Simulation summary

compound; space group; functional; Voigt–Reuss–Hill shear modulus [GPa]; E_VRH [GPa]; maximum zone-centre vibrational frequency of the computational cell [1/cm]; relative energy vs. I4̄2m ordering [meV/atom]; VRH Poisson's ratio; polycrystalline longitudinal elastic wave velocity v_l [km s⁻¹]
Mg₄SSe₂Te; Ama2; PET-OMat-S (machine-learned potential); 14.60; 39.44; 317.1; 12.63; 0.351; 4.516